Calculated properties

Q: What does r²SCAN+rVV10 give for OH adsorbed on fluorinated bixbyite Y2O3(111) with 9.3 F per nm² (adsorbed as the whole molecule, 0.52 per square nanometre) (remark: a self-trapped state could be lower; the gap nearly closes, so it's sensitive to the cell and method; one of several forms of this termination; a bond of the surface opens)?
A: The length of the shortest adsorbate-to-surface O-Y bond is 2.36 Å, the shortest O-H···F hydrogen bond length, from adsorbate H to acceptor F is 1.84 Å and the maximum change in O–H bond length upon adsorption is 0.000 Å.